As2Nb3Rh2 (space group Pnma) was studied in r2SCAN+rVV10, where its computed band gap E_g equals 0.00 eV.
Within DFT-HSE06, Cl2F2O5 (space group P2_12_12_1) is found to have a computed band gap E_g of 5.55 eV.
Within r2SCAN+rVV10, Cs2GaO4Tl (space group I-4) is found to have a computed band gap E_g of 1.97 eV.
Within DFT-r2SCAN, ordered IrSn0.5Si0.5 (space group Pmmn) is found to have a computed band gap E_g of 0.00 eV.